Computed values

Compound; Case; Method; Result
the gas-phase ligand exchange TaBr5 + AlH(CH3)2 → TaHBr4 + Al(CH3)2Br; -; ωB97X-D3(BJ); "d(Ta-Br) for the reacting bond of reactant 1 2.46 Å; first-reactant Mayer bond order for the Ta–Br bond that undergoes reaction 1.15; Ta Hirshfeld charge (first reactant) 0.48 e; reacting Al-H bond distance in reactant 2 1.59 Å; BO_Mayer(Al–H) of the reacting bond in reactant 2 0.94; Hirshfeld charge on Al in the second reactant 0.55 e"
pre-reactive complex in the gas-phase insertion reaction of TaBr5 with SiH2 to give Ta(SiH2Br)Br4; multiplicity = 1; ωB97X-D3(BJ); "Ta–Br distance (bond broken in the reaction) 2.63 Å; tantalum-bromine bond order from Mayer analysis for the bond that the reaction breaks 0.63; d(Ta–Si) for the bond formed by the reaction 3.18 Å; Ta-Si MBO (bond formed on reaction) 0.26; d(Si–Br) for the bond formed by the reaction 2.43 Å; Si-Br MBO (bond formed on reaction) 0.72"